Task: estimate the rev-vdW-DF2//r²SCAN+rVV10 result for the ligand transfer F* + NbCl5 → Cl* + NbFCl4, which hands Cl to a top Si atom (originally bonded to 3 O and 1 F) on a-SiO2 with 4.1 F/nm² (1.45 nm² slab cell) (remark: not checked against measurements; one patch of a glass that a learned potential made; the surface is metastable, as it has a lower form).
Answer: adsorption energy E_ads prior to reaction, with negative values for exothermic adsorption -0.53 eV, reaction energy from the separated reactants to the separated products 0.30 eV, reaction energy before product desorption, relative to the separated reactants 0.00 eV and desorption energy of the gaseous reaction product 0.31 eV